{"formula": "PdCu4Ge", "sg": "#12", "xc": "DFT-r2SCAN", "ρ × λ (worst axis) [×10⁻¹⁶ Ω m²]": 11.2}
{"formula": "La6Ge2Bi3Te", "sg": "#12", "xc": "r2SCAN+rVV10", "D(EF) with spin-orbit interaction [per eV per atom]": 0.38}